Computed values

crystal & system & theory & remark & segregation energy from the ninth atomic layer to the second atomic layer (negative if favourable) [eV] \\
\hline
adsorbate-free Si(001)-(2×1) strained biaxially by +3.0% in the surface plane & neutral Ga atom on Si's site, periodic surface cell, 2.51 nm² & r2SCAN+rVV10 & this method missed its lab check; a bare dimer is flat rather than buckled in some state; a structure isn't fully relaxed; its electronic state is in doubt; on this stretched face a flat dimer may be lower; the reference has a trapped carrier, so it depends on that one's depth & -0.70 \\